orthorhombic TiNb3Co4Cu2 [Amm2]
functional: r2SCAN meta-GGA
mass per unit volume: 8.390 g/cm^3
average nearest-neighbor distance: 2.445 angstrom
cell length a: 2.959 angstrom
b lattice parameter: 9.635 angstrom
c-axis lattice parameter: 9.572 angstrom
average distance from Ti to its 6 nearest neighbors: 2.481 angstrom

rhombohedral Ba2SrSi3O9 [R-3m]
functional: HSE06 hybrid DFT
mass per unit volume: 5.731 g/cm^3
average nearest-neighbor distance: 1.992 angstrom
cell length a: 5.465 angstrom
c-axis lattice parameter: 19.85 angstrom
average distance from Ba to its 12 nearest neighbors: 2.780 angstrom
average distance from Sr to its 12 nearest neighbors: 2.764 angstrom

AlGa3S4Se2 [Cm]
functional: r2SCAN meta-GGA
mass per unit volume: 3.501 g/cm^3
average nearest-neighbor distance: 2.297 angstrom
cell length a: 12.49 angstrom
b lattice parameter: 6.900 angstrom
c-axis lattice parameter: 6.870 angstrom
β (conventional cell): 123.2 degrees

La2Y6Ag3Au [I4mm]
functional: DFT (PBEsol)
mass per unit volume: 7.051 g/cm^3
average nearest-neighbor distance: 3.158 angstrom
cell length a: 5.054 angstrom
c-axis lattice parameter: 24.56 angstrom
average distance from Ag to its 8 nearest neighbors: 3.093 angstrom
average distance from Au to its 8 nearest neighbors: 3.078 angstrom